Computed values

Formula  Case  Method  Remark  Chemical shift ΔEb of the chlorine 2p3/2 binding energy relative to chlorine bonded to tungsten in WCl6 vapour [eV]
bare, unpassivated (-111) surface of the monoclinic polymorph of HfO2  Cl atom (bonded to 2 Hf of the surface) of reacted WCl6 (split into Cl5W (on Hf and O) and Cl (on Hf)), adsorbed at a surface density of 0.76 × 10¹⁴ per cm²  PBEsol ΔSCF on r²SCAN+rVV10 geometries  not checked against measurements; other products may be lower  -1.88